First-principles data

compound	symmetry	case	theory	computed bandgap [eV]	experiment
CsLaNi4As4	C2/m, #12	-	rSCAN	0.00	-
MnO2	P4_2nm, #102	+3% isotropic strain within the (001) plane	PBEsol+U	0.32	unstrained MnO2 (β): band gap = 0.26 eV (thermal gap from intrinsic conduction, intrinsic conductivity vs temperature)
Na2NbAsO6	R32	-	PBE0	3.93	-
Si3H	-	sheet, biaxial in-plane strain ε = -1%	HSE06 hybrid DFT	1.48	-